We ran DFT-PBE on a neutral O vacancy (site 1 of 2) in SnO2 (Cmmm) (under -2.4% of biaxial strain in the (110) plane, 24-atom cell, O-rich) and found that its defect formation enthalpy ΔH_f is 3.64 eV.
We ran PBE+D3 on neutral interstitial H in Sn₃GeO₈ (#71) (24-atom supercell, referenced to the pure elements) (remark: doubtful: it includes the strain energy of another functional's geometry) and found that its defect formation enthalpy ΔH_f is 0.28 eV.
We ran DFT-PBE on neutral Mg on the Mn site in Li₂MgMn₃O₈ (#166) (56-atom supercell, referenced to the pure elements) and found that its defect formation enthalpy ΔH_f is 1.04 eV.
We ran PET-OMat-S (machine-learned potential) on a neutral Cu interstitial in Mg3Cu2As2Te (P4/mmm) (32-atom cell, from the pure elements) and found that its defect formation enthalpy ΔH_f is 0.56 eV.
We ran AM05 on neutral interstitial H in Al₂PAs (#115) (32-atom supercell, referenced to the pure elements) (remark: doubtful: it includes the strain energy of another functional's geometry) and found that its defect formation enthalpy ΔH_f is 1.85 eV.
When a neutral Ti vacancy in TiMoS2Te2 (P3m1) (24-atom cell, from the pure elements) is calculated with PET-MAD-S 1.6 (machine-learned potential) (remark: doubtful: it includes the strain energy of another functional's geometry), the defect formation enthalpy ΔH_f is 3.71 eV.
We ran DFT-PBE on neutral Hf on the Co site (6-fold site) in Hf₄Co₇Ge₆ (#229) (34-atom supercell, referenced to the pure elements) (remark: doubtful: it includes the strain energy of another functional's geometry) and found that its defect formation enthalpy ΔH_f is 1.83 eV.
We ran SevenNet-l3i5 (machine-learned potential) on a neutral O interstitial in cuprite (cuprous oxide) (supercell of 24 atoms, under oxygen-rich conditions) and found that its defect formation enthalpy ΔH_f is 0.01 eV.
We ran r2SCAN+D3(BJ) on a neutral S vacancy (site 2 of 5) in HfSn2S5Se (P3m1) (36-atom cell, from the pure elements) (remark: doubtful) and found that its defect formation enthalpy ΔH_f is 2.10 eV.
When a neutral F interstitial in Mo2Se3Te (P3m1) (24-atom cell, from the pure elements) is calculated with PBE+D2 (remark: doubtful: it includes the strain energy of another functional's geometry), the defect formation enthalpy ΔH_f is -0.14 eV.
We ran PET-OMat-S (machine-learned potential) on a neutral vacancy on the Sn sublattice (4-fold site) in spinel tin nitride (supercell of 28 atoms, under tin-rich conditions) and found that its defect formation enthalpy ΔH_f is 7.38 eV.
When a neutral vacancy on the Y sublattice in LaYAl₂O₆ (#44) (40-atom supercell, referenced to the pure elements) is calculated with MACE-MPA-0+D3(BJ) (machine-learned potential), the defect formation enthalpy ΔH_f is 11.88 eV.
We ran DFT-PBE on a neutral Te interstitial in GeSb₂Se₂Te₂ (#160) (28-atom supercell, referenced to the pure elements) (remark: doubtful: it includes the strain energy of another functional's geometry) and found that its defect formation enthalpy ΔH_f is 2.57 eV.
We ran MACE-MPA-0 (machine-learned potential) on a neutral In-on-Ga antisite in InGaZnO4 (R3m) (28-atom cell, from the pure elements) and found that its defect formation enthalpy ΔH_f is 1.26 eV.
We ran DFT-r2SCAN on a neutral C interstitial in Ti₂InC (#194) (32-atom supercell, referenced to the pure elements) (remark: doubtful: it includes the strain energy of another functional's geometry) and found that its defect formation enthalpy ΔH_f is 2.90 eV.
When neutral N on the C site in TiNbCN (#2) (32-atom supercell, referenced to the pure elements) is calculated with DFT-PBEsol, the defect formation enthalpy ΔH_f is -1.48 eV.